Simulation summary

r2SCAN gives BeZnGe2As4 (1 0 0) (I-42m) (13.8 Å film) a mean distance to the nearest neighbour of 2.328 Å, a distance between the film's outermost nuclei of 12.95 Å and a shortest distance between two atoms of 2.238 Å.
r2SCAN predicts that Al substituting for Si in Sr2AgGeSi2 (Fmmm) (1 in 8) has a substitution energy of 0.4 eV.
r2SCAN+D3(BJ)-ATM predicts that a vanadium substitutional on Mo in TiMoC (I41md) (1 in 10) has a density of states within about 0.4 eV of the Fermi level of 0.598 states/eV per atom.
SCAN gives LaGa3 (P63/mmc) a density of states within about 0.4 eV of the Fermi level of 0.292 states/eV per atom.
r2SCAN gives NbW2 (1 0 0) (Cmmm) (8.0 Å film) a density of states within about 0.2 eV of the Fermi level of 0.846 states/eV per atom.
HSE06 gives a Zr substitutional on Y (17-fold site) in Y3Ag3Ga8 (C2/m) (1 in 6) a density of states within about 0.4 eV of the Fermi level of 0.265 states/eV per atom.
r2SCAN+SOC gives Mg2RhAl3 (P63/mmc) a formation energy of -0.5 eV/atom.
optB88-vdW predicts that SnPt2SSe5 (Cm) (remark: doubtful: it includes the strain energy of another functional's geometry) has a formation energy of -0.4 eV/atom.
PBEsol+D3(BJ) gives KSr2BiO5 (Immm) (remark: doubtful: it includes the strain energy of another functional's geometry) a formation energy of -2.1 eV/atom.
HSE06 predicts that Sr3ZnTa2O9 (P-3m1) has a formation energy of -2.9 eV/atom.
HSE06 gives a Mn substitutional on Cu (12-fold site) in Ag5Cu3 (C2/m) (1 in 9) (remark: doubtful) a density of states within about 0.4 eV of the Fermi level of 0.220 states/eV per atom.
optB88-vdW predicts that the (100) surface of Nb2Te3 (C2/m) (6.2 Å film) has a work function of 4.7 eV.